DD-PBE0 on HSE06 geometries run on α-Al2O3 [R-3c], Pd on Al's site, charge -1, spin 1, about C3 symmetry finished: net spin on all the Al atoms = 0.00 electrons, net spin on all the O atoms = 0.58 electrons, net spin on all the Pd atoms = 1.43 electrons
DFT-r2SCAN run on amorphous In-Ga-Zn oxide (In:Ga:Zn = 2:1:3), O atom (bonded to 1 Ga and 3 Zn; 3.50 Å from the defect) at interstitial H (charge -1; as H on metal; nearest metals Zn at 1.6 Å, In at 1.9 Å, Zn at 2.4 Å, Zn at 2.5 Å and Ga at 2.9 Å) (remark: such values missed their lab check; a learned potential made the glass; usually not the lowest form at this charge) finished: quadrupole coupling C_Q of ¹⁷O = 2.40 MHz, field-gradient asymmetry η = 0.62